Crystal  Symmetry  System  Theory  Result
Sm  Fm-3m  (110) surface, ending in Sm over Sm  r²SCAN  outward relaxation of surface Sm atoms relative to the slab center -0.09 Å
(001) monoclinic V5Te4 surface  C2/m  top layer Te, then V  r²SCAN  outward relaxation of surface Te atoms relative to the slab center 0.03 Å
(10-10) 2H-BaNiO3 surface  P63/mmc  top layer Ba, then O  r2SCAN+U  outward relaxation of surface Ba atoms relative to the slab center -0.21 Å
(10-10) C14 ZrAl2 surface  P63/mmc  top layer Zr2Al, then 2 Al  r²SCAN  outward relaxation of surface Zr atoms relative to the slab center -0.15 Å; outward relaxation of surface Al atoms relative to the slab center 0.17 Å
(01-1) triclinic ordered NiGe0.125Si0.875 surface  P-1  top layer Si, then Ni, Si and Ni  r²SCAN  outward relaxation of surface Si atoms relative to the slab center -0.24 Å
(010) orthorhombic LaOs2B2 surface  Fddd  top layer B, then LaOs2  r²SCAN  outward relaxation of surface B atoms relative to the slab center -0.29 Å
(110) tetragonal MnPt8 surface  I4/mmm  top layer 3 Pt, then MnPt2  r²SCAN  outward relaxation of surface Pt atoms relative to the slab center -0.06 Å
(100) tetragonal YScN2 surface  P4/mmm  top layer a half layer of YN, then ScN  r²SCAN  outward relaxation of surface Y atoms relative to the slab center -0.13 Å; outward relaxation of surface N atoms relative to the slab center -0.36 Å